formula	system	method	remark	minimum energy thermochemically required for the reaction at 0 K [eV]
gas-phase dissociative ionization e⁻ + Mo(CO)3(PMe3) → Mo(CO)2(PMe3)⁺ + CO + 2 e⁻	-	PBE0-D3(BJ)//ωB97X-D3(BJ)	not checked against measurements	8.57
the gas-phase dissociative ionization e⁻ + TaF4Cl → TaF3Cl⁺ + F + 2 e⁻	-	B2GP-PLYP-D3(BJ)//ωB97X-D3(BJ)	not checked against measurements	13.35
the gas-phase ion-pair formation e⁻ + TaCl5(NHMe2) → TaCl4(NHMe2)⁺ + Cl⁻ + e⁻	-	r²SCAN-D4//ωB97X-D3(BJ)	not checked against measurements	6.68
SbCl2⁺ + NCO⁻ channel in the electron-impact ion-pair dissociation of gas-phase SbCl2(NCO)	-	ωB97M-V//ωB97X-D3(BJ)	not checked against measurements	8.16
the gas-phase dissociative ionization e⁻ + CFI3 → CFI2 + I⁺ + 2 e⁻	-	r²SCAN-D4//ωB97X-D3(BJ)	-	12.00
gas-phase dissociative ionization e⁻ + RhCp → Rh⁺ + Cp + 2 e⁻	-	CCSD(T)//ωB97X-D3(BJ)	not checked against measurements; a large triples correction; an atom's spin-orbit lowering may be too small	10.75
gas-phase dissociative electron attachment e⁻ + InMe3 → InMe2 + CH3⁻	-	r²SCAN-D4//ωB97X-D3(BJ)	not checked against measurements	2.55
gas-phase dissociative ionization e⁻ + OMCTS → C7H21O4Si4⁺ (SMILES C[Si]1O[Si](C)(C)O[Si](C)(C)O[Si](C)(C)O1) + CH3 + 2 e⁻	parent molecule: octamethylcyclotetrasiloxane	ωB97M-V//ωB97X-D3(BJ)	not checked against measurements	9.60
dissociative electron attachment to gas-phase IrCl(CO) producing IrCl⁻ and CO	-	CCSD(T)//ωB97X-D3(BJ)	not checked against measurements; a ground state's spin is unsure	0.55
gas-phase dissociative ionization e⁻ + Hguan → (CH3)2CHNHC(N(CH3)2)NC(CH3)2 + H⁺ + 2 e⁻	parent molecule: N,N'-diisopropyl-N'',N''-dimethylguanidine	r²SCAN-D4//ωB97X-D3(BJ)	-	17.07
gas-phase EI fragmentation pathway NCO + e⁻ → CO + N⁺ + 2e⁻	parent molecule: the neutral radical of the isocyanato ligand	r²SCAN-D4//ωB97X-D3(BJ)	not checked against measurements	17.68
the gas-phase dissociative electron attachment e⁻ + Se(NH2)(OiPr) → Se(NH2)⁻ + OiPr	-	ωB97M-V//ωB97X-D3(BJ)	not checked against measurements	0.94
gas-phase dissociative electron attachment e⁻ + Cu(OH)(dmap) → Cu(dmap)⁻ + OH	dmap: 1-dimethylamino-2-propoxo	PBE0-D3(BJ)//ωB97X-D3(BJ)	not checked against measurements	2.86
gas-phase dissociative ionization e⁻ + Cu(OH)(dmap) → Cu(dmap) + OH⁺ + 2 e⁻	dmap: 1-dimethylamino-2-propoxo	r²SCAN-D4//ωB97X-D3(BJ)	not checked against measurements	16.64
gas-phase dissociative electron attachment e⁻ + ScCl2(OiPr) → ScCl(OiPr) + Cl⁻	-	PBE0-D3(BJ)//ωB97X-D3(BJ)	not checked against measurements	1.68
loss of Cl⁻ from WCl2Br3 on gas-phase electron attachment to leave neutral WClBr3	-	PBE0-D3(BJ)//ωB97X-D3(BJ)	not checked against measurements	-0.80
the gas-phase dissociative electron attachment e⁻ + IrO2(OH) → IrO2 + OH⁻	-	r²SCAN-D4//ωB97X-D3(BJ)	not checked against measurements	2.26
the gas-phase dissociative ionization e⁻ + Rh(acac)(chd) → Rh(acac) + chd⁺ + 2 e⁻	acac: acetylacetonato, chd: 1,3-cyclohexadiene	ωB97M-V//ωB97X-D3(BJ)	not checked against measurements; a ground state's spin is unsure; spin-contaminated	10.87
gas-phase electron-impact dissociative ionization W(PF3) + e⁻ → PF3⁺ + W + 2e⁻	-	PBE0-D3(BJ)//ωB97X-D3(BJ)	not checked against measurements; includes a large, rough spin-orbit shift; a ground state's spin is unsure	12.19
the gas-phase dissociative electron attachment e⁻ + C2H5Br → CH2Br + CH3⁻	parent molecule: bromoethane	CCSD(T)//ωB97X-D3(BJ)	not checked against measurements	3.75
the gas-phase dissociative electron attachment e⁻ + MeC≡CMe → CH3CCCH2 + H⁻	parent molecule: 2-butyne	ωB97M-V//ωB97X-D3(BJ)	not checked against measurements	3.05
the gas-phase ion-pair formation e⁻ + NbO(NH2)2 → NbO(NH2)⁺ + NH2⁻ + e⁻	-	CCSD(T)//ωB97X-D3(BJ)	not checked against measurements; some of this molecule's thresholds have a large triples correction	10.66
gas-phase dissociative ionization e⁻ + MnMe(CO)4 → MnMe(CO)3⁺ + CO + 2 e⁻	-	PBE0-D3(BJ)//ωB97X-D3(BJ)	not checked against measurements; a ground state's spin is unsure	8.26
gas-phase dissociative ionization e⁻ + MoCp(CO)2 → Mo(CO)2 + Cp⁺ + 2 e⁻	-	r²SCAN-D4//ωB97X-D3(BJ)	not checked against measurements; a ground state's spin is unsure	12.40